MnFeNi6 [P4/mmm]
functional: WC
density of states N(E) averaged over approximately E_F ± 0.2 eV: 0.743 states/eV per atom
DOS spin polarization near E_F: -37.34 %
highest spin moment of any atom: 3.264 Bohr magnetons

PdSi [F-43m], at 12 GPa
functional: RPBE
density of states N(E) averaged over approximately E_F ± 0.2 eV: 0.416 states/eV per atom
average electron speed at the Fermi level: 10.14 10⁵ m/s

Chevrel phase Mo6CaS8, uniaxial strain ∥ [0001]: +1.6%
functional: rev-vdW-DF2
calculated energy band gap: 0.00 eV
measured: unstrained Mo6CaS8 (Chevrel phase, R-3): band gap 0 eV (a metal, no gap)

W2CoPt [Pmm2], at p = 2 GPa
functional: LDA
density of states N(E) averaged over approximately E_F ± 0.2 eV: 0.553 states/eV per atom
average electron speed at the Fermi level: 4.587 10⁵ m/s

L10 ZnPd, fixed FePd cell
functional: WC
density of states N(E) averaged over approximately E_F ± 0.2 eV: 0.268 states/eV per atom
average electron speed at the Fermi level: 10.43 10⁵ m/s

PbSe, two-dimensional crystal, +2% in-plane biaxial strain
functional: PBEsol
CBM depth below vacuum: 3.41 eV

CsO3Br [R3m]
functional: PBEsol
hole conductivity effective mass (directional harmonic mean): 1.859 mₑ

Zr5Te4 [I4/m]
functional: MACE-MPA-0 (machine-learned potential)
formation enthalpy: -0.89 eV atom⁻¹

TaVS5 [Pm], at p = 5 GPa
functional: LDA
cell length a: 4.500 Å
unit-cell edge length b: 3.738 Å
lattice constant c: 7.274 Å
D_calc: 5.329 g/cm3
avg. NN distance r_NN: 2.270 Å
smallest first-neighbour distance of sulfur: 2.212 Å

KCuH2S2 [P-4m2], at 8 GPa
functional: PBEsol
cell length a: 4.905 Å
lattice constant c: 3.412 Å
D_calc: 3.414 g/cm3
avg. NN distance r_NN: 1.785 Å
average of the 8 shortest interatomic distances from the Cu site: 2.659 Å

4H-SiC [P63mc], +3% biaxial strain in the (0001) plane
functional: PBEsol+D3
hole conductivity effective mass (directional harmonic mean): 0.522 mₑ
E(ε) − E(0): 32.71 meV per atom
mean in-plane normal stress in the tension-positive convention: 16.02 GPa
measured: unstrained SiC (4H, P63mc): hole mass 1 m_e (300 K)

calcite CaCO3, shear strain of +2.25% between the [1-100] and [0001] directions
functional: LAK
remark: doubtful
electron effective mass m*: 1.63 mₑ